First-principles data

Crystal, Space group, Case, Functional, Average nearest-neighbor distance [Å], Vertical distance between the film's topmost and bottommost nuclei [Å], Smallest interatomic separation [Å]
Hf2Zr2CN, Cmmm, "(100) surface, 11.3 Å film", r²SCAN, 2.235, 10.39, 2.174